Computed values

O-vacancy defect in an a-In-Si-O film composition of In:Si = 5:1 (atomic) (19 sampled electron trap sites, E_F at the CBM) was studied in HSE06 (relaxed in HSE06) (remark: a learned potential made the glass; not checked against measurements), where its share of sites whose stable charge is +2 equals 84 % and its share of sites whose stable charge is 0 equals 16 %. Within HISS, an O vacancy in amorphous In-Ga-Zn oxide (In:Ga:Zn = 4:2:3) (23 sampled sites that can trap electrons, Fermi level at the conduction band minimum) (remark: a learned potential made the glass; not checked against measurements) is found to have a share of sites whose stable charge is +2 of 48 %. Within HISS, O-vacancy defect in an a-Ga-Zn-O film composition of Ga:Zn = 1:5 (atomic) (28 sampled electron trap sites, E_F at the CBM) (remark: a learned potential made the glass; not checked against measurements) is found to have a share of sites whose stable charge is +2 of 4 %.